Computed values

monoclinic PdPtGeSi (Pm), under an applied pressure of 10 GPa by r²SCAN => electronic DOS g(EF) 0.227 states/eV per atom
hexagonal GaAs (P63/mmc), under an applied pressure of 8 GPa by GGA-PBEsol => electronic DOS g(EF) 0.373 states/eV per atom
orthorhombic TiVSi2 (Cmmm), under an applied pressure of 8 GPa by GGA-PBE => electronic DOS g(EF) 0.637 states/eV per atom
trigonal SnSiGe2 (P3m1) by DFT-LDA => electronic DOS g(EF) 0.093 states/eV per atom
PtNiGeSi (Pmn21), +0.75% biaxial strain in the (100) plane by GGA-PBEsol => electronic DOS g(EF) 0.292 states/eV per atom, total energy per atom referenced to zero strain 1.039 meV/atom, direction-averaged in-plane stress σip (positive for tension) 1.585 GPa
hexagonal WReS2Se2 (P-6m2), under an applied pressure of 6 GPa by PBE+D3(BJ) (remark: doubtful) => electronic DOS g(EF) 0.456 states/eV per atom
tetragonal La2MnFeO6 (P4/mmm), under an applied pressure of 5 GPa by GGA-PBEsol => electronic DOS g(EF) 0.279 states/eV per atom, spin polarisation in the vicinity of the Fermi level -37.29 %
trigonal WTiCN (P-3m1) by WC => electronic DOS g(EF) 0.705 states/eV per atom
trigonal PtSeTe (P3m1), under an applied pressure of 3 GPa by rVV10 => electronic DOS g(EF) 0.367 states/eV per atom
Fe (Fm-3m) by GGA-PBE (remark: doubtful) => electronic DOS g(EF) 1.724 states/eV per atom, ⟨vF⟩ 3.599 10⁵ m/s
cubic Sr2TaTiO6 (Fm-3m) by r²SCAN => electronic DOS g(EF) 0.213 states/eV per atom
cubic NiCoZnSi (F-43m), under an applied pressure of 6 GPa by GGA-PBE => electronic DOS g(EF) 0.697 states/eV per atom, ⟨vF⟩ 4.552 10⁵ m/s
zinc-blende TaN by r2SCAN+rVV10 => electronic DOS g(EF) 0.654 states/eV per atom, ⟨vF⟩ 3.730 10⁵ m/s, relative energy E_rel (reference: P-62m structure) 554.1 meV/atom
tetragonal Sr2ZrVO6 (P4/mmm), under biaxial strain of +1.5% in the (001) plane by WC => electronic DOS g(EF) 0.257 states/eV per atom, spin polarisation in the vicinity of the Fermi level 100 %, max. atomic spin moment ms 0.942 Bohr magnetons
tetragonal RuCoNi (I4mm) by GGA-PBE => electronic DOS g(EF) 1.391 states/eV per atom, ⟨vF⟩ 3.174 10⁵ m/s, spin polarisation in the vicinity of the Fermi level -2.92 %, max. atomic spin moment ms 1.153 Bohr magnetons
monoclinic TaMoCN (Cm) by GGA-PBEsol => electronic DOS g(EF) 0.139 states/eV per atom
NiZnGa2 (P-3m1) by r²SCAN => electronic DOS g(EF) 0.476 states/eV per atom, ⟨vF⟩ 8.435 10⁵ m/s
CuBiO2 (P4mm) by vdW-DF2 => electronic DOS g(EF) 0.180 states/eV per atom, ⟨vF⟩ 5.233 10⁵ m/s
Bi2TiAlO6 (P4/mmm), at 9 GPa by revTPSS => electronic DOS g(EF) 0.285 states/eV per atom
monoclinic HgPb2Sn (Cm) by GGA-PBEsol => electronic DOS g(EF) 0.496 states/eV per atom, ⟨vF⟩ 10.36 10⁵ m/s
trigonal Sn2Si3Ge4C (P3m1) by GGA-PBE (remark: doubtful: the k-mesh, or the interpolation on it, may be too coarse) => electronic DOS g(EF) 0.258 states/eV per atom
SnGe (F-43m), at 4.5 GPa by GGA-PBE => electronic DOS g(EF) 0.015 states/eV per atom
MgCuSe2 (P3m1) by GGA-PBE => electronic DOS g(EF) 0.606 states/eV per atom, ⟨vF⟩ 3.208 10⁵ m/s
SrZrFe4 (F-43m), at 8 GPa by revPBE => electronic DOS g(EF) 1.209 states/eV per atom, spin polarisation in the vicinity of the Fermi level -9.33 %, max. atomic spin moment ms 1.892 Bohr magnetons
VN (P-6m2), on the lattice of TaN by GGA-PBE => electronic DOS g(EF) 0.145 states/eV per atom
orthorhombic RuWO5 (Amm2), under biaxial strain of +0.75% in the (100) plane by GGA-PBEsol => electronic DOS g(EF) 0.231 states/eV per atom, total energy per atom referenced to zero strain 2.320 meV/atom, direction-averaged in-plane stress σip (positive for tension) 3.835 GPa
rhombohedral NbSiGeC (R3m) by PW91 => electronic DOS g(EF) 0.589 states/eV per atom, ⟨vF⟩ 4.458 10⁵ m/s
monoclinic Sn3Ge5 (Cm) by RPBE => electronic DOS g(EF) 0.047 states/eV per atom
trigonal WZrS2Te2 (P3m1) by rVV10 => electronic DOS g(EF) 0.430 states/eV per atom
Ge2InGaTe5 (P3m1), at 3 GPa by DFT-LDA => electronic DOS g(EF) 0.378 states/eV per atom
monoclinic NiIrSi2 (P21), under an applied pressure of 12 GPa by GGA-PBE => electronic DOS g(EF) 0.330 states/eV per atom
orthorhombic CoFe (Cmm2), under biaxial strain of +3% in the (010) plane by WC => electronic DOS g(EF) 1.030 states/eV per atom, spin polarisation in the vicinity of the Fermi level -62.80 %, max. atomic spin moment ms 2.595 Bohr magnetons [experiment: unstrained CoFe (Pm-3m): ordered moment = 2.9 μB (for Fe)]